formula; system; method; remark; isotropic HFCC for lanthanum-139 [MHz]; ¹³⁹La dipolar hyperfine term A_dip (A∥ = A_iso + 2A_dip) [MHz]
hexagonal lanthanum oxide; hafnium–vacancy complex (Hf_La–V_O), charge -3, spin 1, on the O site with 4 La at a mean 2.39 Å, about Cs symmetry, nucleus: La with 6 O at 2.38 to 3.01 Å, with the most spin; PBEsol on HSE06 geometries; "hardly checked against measurements for such a metal; the ground state is unsure; the orbital term is left out, and may be large; the isotropic part lacks core polarization"; 38.8; -5.23